First-principles data

According to r²SCAN+U, Ti3O5 [C2/m] has a vibrational Helmholtz energy A_vib at 50 K of 71 meV/atom, a vibrational Helmholtz energy A_vib at 100 K of 70 meV/atom, a vibrational Helmholtz energy A_vib at 200 K of 63 meV/atom, a vibrational Helmholtz energy A_vib at 298 K of 50 meV/atom, a vibrational Helmholtz energy A_vib at 600 K of -26 meV/atom and a vibrational Helmholtz energy A_vib at 1000 K of -182 meV/atom.
At the HSE06 + SOC level, valence-band holes in sodium metaniobate [R3c] shows a thermoelectric power at 600 K and a carrier density of 1e+18 cm⁻³ of 868 μV K⁻¹, a thermoelectric power at 600 K and a carrier density of 1e+19 cm⁻³ of 669 μV K⁻¹, a thermoelectric power at 600 K and a carrier density of 1e+20 cm⁻³ of 471 μV K⁻¹ and a thermoelectric power at 600 K and a carrier density of 1e+21 cm⁻³ of 272 μV K⁻¹.
At the HSE level, the La 3d5/2 core level of La2MoO6 [I41/acd] shows a binding energy with respect to the top of the valence band of 826.90 eV.
According to r²SCAN, Sc5Ni4Ga [P4/mmm] has a ħω_p,a of 5.5 eV and a plasma energy along the c axis of 4.5 eV.